ordered Hf0.5Zr0.5Ga3 (P4/mmm), neutral point defect Hf_Ga (next to 8 Ga and 4 Zr), 32 atoms per supercell
functional: r2SCAN
avg. 1NN radial relaxation around the defect (+ outward, − inward): -0.004 Å
largest displacement of a host atom: 0.142 Å